Simulation summary

manganese niobate (MnNb2O6) (space group C2/m) by r²SCAN+U → average volume of manganese atoms by Bader partitioning 10.7 Å^3, average volume of niobium atoms by Bader partitioning 9.5 Å^3, average volume of oxygen atoms by Bader partitioning 14.2 Å^3
Y4Ni3Ge8 (space group Pmm2) by r²SCAN → average volume of yttrium atoms by Bader partitioning 15.6 Å^3, average volume of nickel atoms by Bader partitioning 14.4 Å^3, average volume of germanium atoms by Bader partitioning 21.2 Å^3
Na4(SeO4)2·3H2O (space group Fdd2) by r²SCAN → average volume of sodium atoms by Bader partitioning 8.7 Å^3, average volume of hydrogen atoms by Bader partitioning 1.9 Å^3, average volume of selenium atoms by Bader partitioning 8.2 Å^3, average volume of oxygen atoms by Bader partitioning 17.5 Å^3
radium vanadium oxide Ra3VO5 (space group I4/mcm) by r²SCAN+U → average volume of radium atoms by Bader partitioning 27.0 Å^3, average volume of vanadium atoms by Bader partitioning 8.3 Å^3, average volume of oxygen atoms by Bader partitioning 16.2 Å^3
Mg2Co5ZnB2 (space group P4/mbm) by r²SCAN → average volume of magnesium atoms by Bader partitioning 5.0 Å^3, average volume of cobalt atoms by Bader partitioning 13.6 Å^3, average volume of zinc atoms by Bader partitioning 12.7 Å^3, average volume of boron atoms by Bader partitioning 8.5 Å^3
MnPt2Au (space group P4/mmm) by r²SCAN → average volume of manganese atoms by Bader partitioning 10.0 Å^3, average volume of platinum atoms by Bader partitioning 17.6 Å^3, average volume of gold atoms by Bader partitioning 17.0 Å^3
scandium bismuth arsenide Sc4BiAs2 (space group Cmcm) by r²SCAN → average volume of scandium atoms by Bader partitioning 13.9 Å^3, average volume of bismuth atoms by Bader partitioning 42.8 Å^3, average volume of arsenic atoms by Bader partitioning 31.8 Å^3
Ag2TeF6 (space group P42/mnm) by r²SCAN → average volume of silver atoms by Bader partitioning 21.0 Å^3, average volume of tellurium atoms by Bader partitioning 13.4 Å^3, average volume of fluorine atoms by Bader partitioning 16.3 Å^3
Cs2SrGeCl6 (space group Fm-3m) by r²SCAN+rVV10 → average volume of cesium atoms by Bader partitioning 40.7 Å^3, average volume of strontium atoms by Bader partitioning 17.7 Å^3, average volume of germanium atoms by Bader partitioning 15.5 Å^3, average volume of chlorine atoms by Bader partitioning 34.5 Å^3
K4HCl3 (space group Cmmm) by r²SCAN+rVV10 → average volume of potassium atoms by Bader partitioning 22.3 Å^3, average volume of hydrogen atoms by Bader partitioning 25.9 Å^3, average volume of chlorine atoms by Bader partitioning 38.6 Å^3
cesium tantalum sulfide Cs3Ta2S11 (space group P21/c) by r²SCAN+rVV10 → average volume of cesium atoms by Bader partitioning 37.9 Å^3, average volume of tantalum atoms by Bader partitioning 12.2 Å^3, average volume of sulfur atoms by Bader partitioning 29.2 Å^3
Rb-K-Sn-Bi compound RbKSn2Bi2 (space group P3m1) by r²SCAN+rVV10 → average volume of rubidium atoms by Bader partitioning 31.8 Å^3, average volume of potassium atoms by Bader partitioning 24.1 Å^3, average volume of tin atoms by Bader partitioning 42.0 Å^3, average volume of bismuth atoms by Bader partitioning 46.8 Å^3